{"formula": "wurtzite AlN", "sg": "P63mc", "case": "B on Al's site next to Si on Al's site, charge 0, spin 1/2, about C1 symmetry, nucleus: Al with 4 N at 1.88 to 1.93 Å, 2.48 Å from the atom with the most spin", "xc": "DD-PBE0 on HSE06 geometries", "²⁷Al C_Q [MHz]": -2.32, "∫(ρ↑ − ρ↓) dV over the atom's Voronoi cell [electrons]": 0.068}
{"formula": "α-Al₂O₃", "case": "substitutional Cl on the O site adjacent to substitutional Y on the Al site, charge 0, spin 1/2, about C1 symmetry, nucleus: Al with 6 O at 1.83 to 2.02 Å, 2.89 Å from the atom with the most spin", "xc": "r²SCAN on HSE06 geometries", "remark": "this charge is never the stable one; the sign means little, as η is near 1", "²⁷Al C_Q [MHz]": -3.50}